DFT results

At the HSE06 level, a (110)-oriented film of Sr2Ir (film thickness ~8 Å) shows an E_vac − EF of 2.8 eV.
At the LDA level, a (1 1 0) slab of InNiGe (space group #216) (10.4 Å thin film) shows an E_vac − EF of 4.7 eV.
At the r2SCAN level, the (100) surface of Hf2CoSn (space group P21/m) (16.3 Å film) shows an E_vac − EF of 4.3 eV.
At the LDA level, a (1 0 0) slab of LaNi2BiAs (space group #129) (8.8 Å thin film) (remark: doubtful: the cells may differ in a second way, such as a distortion that only some of them made, so their differences needn't come from the stated change) shows an E_vac − EF of 4.1 eV.
According to AM05, the (110) surface of Ge4C (space group C2/m) (3.6 Å film) (remark: doubtful) has an E_vac − EF of 4.5 eV.
According to r2SCAN, a (1 0 1) slab of U2N2Te (space group #139) (3.7 Å thin film) has an E_vac − EF of 2.4 eV.
According to PBEsol, a (1 0 0) slab of ScAlGe (space group #63) (7.9 Å thin film) has an E_vac − EF of 3.9 eV.
At the PBEsol level, the (10-10) surface of Pd6Ge2As (space group P-62m) (17.8 Å film) shows an E_vac − EF of 4.8 eV.
According to PBEsol, a (11-20) slab of NiCu3 (space group #166) (5.0 Å thin film) has an E_vac − EF of 4.6 eV.
At the rev-vdW-DF2 level, a (1 0 1) slab of Sr2Cu (space group #140) (5.1 Å thin film) shows an E_vac − EF of 2.5 eV.
According to PBEsol, a (0 0 1) slab of Pb2RuBiO6 (space group #14) (12.5 Å thin film) (remark: not the ground state) has an E_vac − EF of 4.2 eV.
At the PBEsol level, the (101) surface of ScV2Ga4 (space group I4/mmm) (12.0 Å film) shows an E_vac − EF of 4.7 eV.